When the reaction 2 Ni(iPr-dad)2(g) + 3 AlH3(N(CH3)3)(g) → Ni2Al3(s) + 3 N(CH3)3(g) + 32/3 CH3CCH(g) + 19/6 H2(g) + 8 NH3(g) (iPr-dad: 1,4-diisopropyl-1,4-diazabutadiene) is calculated with ωB97M(2) with measured sublimation enthalpies and rev-vdW-DF2's formation energy of the solid (remark: the same calculation in ωB97M-V missed its lab check), the enthalpy change of the reaction at 298 K is 14.62 eV.